Computed values

compound	system	theory	remark	stable charge state at the VBM of amorphous InGaZn4O7 [e]	q(EF = E_CBM), a-InGaZn4O7 [e]
near-interfacial V_O in an amorphous Al2O3/InGaZn4O7 bilayer, both layers amorphous	2.2 Å deep in a-InGaZn4O7, measured from interface 1	HSE06	one site in one model; shallow levels aren't counted; a lower structure may be missing	2	0.00
Zn_Hf point defect close to the interface of amorphous HfO2 on amorphous InGaZn4O7	d = 1.0 Å from interface 1 into a-HfO2, local coordination 5 × O	HSE06	one site in one model; shallow levels aren't counted	2	-2